First-principles data

Task: estimate the r2SCAN result for AgHg2InSeS3 in Cm.
Answer: energy of mixing from AgHg2InS4 and AgHg2InSe4 in the I-42m structure 1.897 meV/atom